| compound | symmetry | functional | resistivity–mean free path product along the worst axis [×10⁻¹⁶ Ω m²] |
|---|---|---|---|
| tetragonal Ag₂HfSc₃ | P4/mmm | r2SCAN | 27.8 |
| orthorhombic Mo₃WV | Cmcm | r2SCAN | 10.0 |